Calculated properties

formula; space group; case; method; frequency of the lowest Γ-point optical mode (negative values denote imaginary frequencies) [1/cm]
Hg3SSeTe; P3m1; -; r²SCAN; 14.61
BaAl2ZrO6; R32; at 6 GPa; rigid-ion Morse (force field); -236.6